Simulation summary

HSE06 on r²SCAN geometries predicts that an O atom (bonded to 1 Ga and 3 Zn; 2.60 Å from the defect) at interstitial H (charge -1; as H on metal; nearest metals Ga at 1.6 Å, Zn at 1.9 Å, Zn at 2.3 Å, In at 3.0 Å and Zn at 3.2 Å) in amorphous In-Ga-Zn-O (In:Ga:Zn = 1:1:2) (remark: such values missed their lab check; a learned potential made the glass; usually not the lowest form at this charge; includes a lasting rearrangement of the glass) has a nuclear quadrupole coupling constant C_Q of ¹⁷O of -1.55 MHz. HSE06 on r²SCAN geometries predicts that an O atom (bonded to 1 In, 1 Ga and 2 Zn; 2.70 Å from the defect) at an O vacancy (charge 0; the missing O was bonded to 1 In, 1 Ga and 2 Zn; nearest metals Zn at 2.1 Å, Ga at 2.2 Å, In at 2.3 Å, Zn at 2.4 Å and Zn at 3.0 Å) in low-density amorphous InGaZnO4 (4.75 g/cm³) (remark: such values missed their lab check; a learned potential made the glass) has a nuclear quadrupole coupling constant C_Q of ¹⁷O of 2.20 MHz. HSE06 on r²SCAN geometries gives an O atom (bonded to 2 In and 2 Zn; 3.80 Å from the defect) at interstitial H (charge -1; as a hydroxyl; nearest metals Zn at 2.5 Å, Zn at 2.6 Å, Zn at 2.6 Å, In at 2.9 Å and In at 2.9 Å) in amorphous In-Ga-Zn-O (In:Ga:Zn = 5:1:3) (remark: such values missed their lab check; a learned potential made the glass; metals trap two of the electrons, and in HSE06 such forms are almost never as stable as charge +1; includes a lasting rearrangement of the glass) a nuclear quadrupole coupling constant C_Q of ¹⁷O of 3.18 MHz. LAK on r²SCAN geometries gives an O atom (bonded to 4 In; 3.09 Å from the defect) at interstitial H (charge -1; as a hydroxyl; nearest metals In at 2.6 Å, In at 2.6 Å, Zn at 2.7 Å, In at 2.8 Å and In at 2.8 Å) in amorphous In-Ga-Zn-O (In:Ga:Zn = 4:1:1) (remark: such values missed their lab check; a learned potential made the glass; metals trap two of the electrons, and in HSE06 such forms are almost never as stable as charge +1) a nuclear quadrupole coupling constant C_Q of ¹⁷O of 2.45 MHz. LAK on r²SCAN geometries predicts that an O atom (bonded to 1 In, 1 Ga and 1 Zn; 2.92 Å from the defect) at interstitial H (charge +1; as a hydroxyl; nearest metals In at 2.6 Å, Ga at 2.6 Å, In at 2.6 Å, Ga at 2.6 Å and In at 2.9 Å) in amorphous In-Ga-Zn-O (In:Ga:Zn = 2:1:1) (remark: such values missed their lab check; a learned potential made the glass; includes a lasting rearrangement of the glass) has a nuclear quadrupole coupling constant C_Q of ¹⁷O of 5.64 MHz. LAK on r²SCAN geometries gives an O atom (bonded to 2 In and 2 Zn; 3.12 Å from the defect) at interstitial H (charge +1; as a hydroxyl; nearest metals Zn at 2.3 Å, In at 2.5 Å, Zn at 2.6 Å, In at 2.6 Å and In at 2.8 Å) in amorphous In-Ga-Zn-O (In:Ga:Zn = 2:2:1) (remark: such values missed their lab check; a learned potential made the glass) a nuclear quadrupole coupling constant C_Q of ¹⁷O of 1.42 MHz. r2SCAN predicts that an O atom (bonded to 1 In and 3 Ga; 2.79 Å from the defect) at an O vacancy (charge 0; the missing O was bonded to 2 In and 2 Ga; nearest metals In at 2.0 Å, In at 2.0 Å, Ga at 2.1 Å, Ga at 2.5 Å and Ga at 3.1 Å) in amorphous In-Ga oxide (In:Ga = 1:5) (remark: such values missed their lab check; a learned potential made the glass; the sign means little, as η is near 1) has a nuclear quadrupole coupling constant C_Q of ¹⁷O of 2.33 MHz and an asymmetry η_Q of the quadrupole coupling tensor of 0.91. r2SCAN gives an O atom (bonded to 2 In and 2 Zn; 2.36 Å from the defect) at interstitial H (charge -1; as H on metal; nearest metals Zn at 1.6 Å, In at 2.1 Å, In at 2.3 Å, Zn at 2.6 Å and Zn at 3.1 Å) in amorphous In-Zn-O with In:Zn = 1:1 (remark: such values missed their lab check; a learned potential made the glass; usually not the lowest form at this charge; includes a lasting rearrangement of the glass) a nuclear quadrupole coupling constant C_Q of ¹⁷O of 3.77 MHz and an asymmetry η_Q of the quadrupole coupling tensor of 0.28. r2SCAN predicts that an O atom (bonded to 3 Ga; 2.46 Å from the defect) at interstitial H (charge +1; as a hydroxyl; nearest metals Ga at 2.4 Å, Zn at 2.5 Å, Ga at 2.9 Å, In at 3.0 Å and In at 3.0 Å) in amorphous In-Ga-Zn-O (In:Ga:Zn = 1:3:2) (remark: such values missed their lab check; a learned potential made the glass) has a nuclear quadrupole coupling constant C_Q of ¹⁷O of 4.65 MHz and an asymmetry η_Q of the quadrupole coupling tensor of 0.52. r2SCAN gives an O atom (bonded to 1 In, 1 Ga and 1 Zn; 2.80 Å from the defect) at an O vacancy holding one H (charge -1; as H on metal; the missing O was bonded to 1 In and 3 Zn; nearest metals Ga at 1.5 Å, In at 1.8 Å, Zn at 2.5 Å, Zn at 2.6 Å and Zn at 3.3 Å) in amorphous In-Ga-Zn-O (In:Ga:Zn = 1:1:4) (remark: such values missed their lab check; a learned potential made the glass; metals trap two of the electrons, and in HSE06 such forms are almost never as stable as charge +1) a nuclear quadrupole coupling constant C_Q of ¹⁷O of 5.17 MHz and an asymmetry η_Q of the quadrupole coupling tensor of 0.46. HSE06 on r²SCAN geometries gives an O atom (bonded to 4 In; 2.72 Å from the defect) at interstitial H (charge -1; as H on metal; nearest metals In at 1.9 Å, In at 2.0 Å, In at 2.9 Å, In at 3.0 Å and In at 3.2 Å) in amorphous-phase In2O3 (remark: such values missed their lab check; a learned potential made the glass; usually not the lowest form at this charge; the sign means little, as η is near 1) a nuclear quadrupole coupling constant C_Q of ¹⁷O of 0.71 MHz. LAK on r²SCAN geometries gives an O atom (bonded to 3 In at 2.08 to 2.17 Å) (the lower in coupling of 2 such) in amorphous In-Ga-Zn oxide (In:Ga:Zn = 10:1:1) (defect-free, quenched sample 4) (remark: such values missed their lab check; a learned potential made the glass) a nuclear quadrupole coupling constant C_Q of ¹⁷O of 3.95 MHz.